Simulation summary

## Ag3Au in Cmcm, (001) facet, 4.7 Å thin film
PET-OMat-S (machine-learned potential) results
surface energy: 0.69 J/m²

## Pd2Pt7NiCo2 in I4mm
PET-OMat-S (machine-learned potential) results
bulk modulus: 198 GPa

## Nb2Ta2HfC5 in R-3m, W-for-Ta substitution, substituted fraction x = 1/8
SevenNet-l3i5 (machine-learned potential) results
substitution energy: 1.64 eV

## GaHf3O in Cmcm
DFT-PBEsol results
formation energy: -1.33 eV per atom

## AgRbH2Br4 in I222, S-for-Br substitution, substituted fraction x = 1/16
DFT-PBEsol results
remark: doubtful: the result may have an error that comes from the set-up or the analysis
largest spin moment on one atom: 0.180 μB

## AgRbF2 in R-3m
DFT-PBEsol results
lowest optical phonon at the zone centre (negative if imaginary): 74.35 cm⁻¹
mean electronic relative permittivity: 2.385
long-wavelength refractive index (mean over directions): 1.544
birefringence (extraordinary less ordinary index): -0.025

## SnNbBa2O6 in Fm-3m
DFT (r2SCAN) results
formation energy: -2.76 eV per atom

## MnPSe4 in C2/m, sheet, 1 layer
DFT (LDA) results
density of states within about 0.2 eV of the Fermi level: 0.247 states/eV per atom
spin polarisation near the Fermi level: 5.60 %
largest spin moment on one atom: 2.566 μB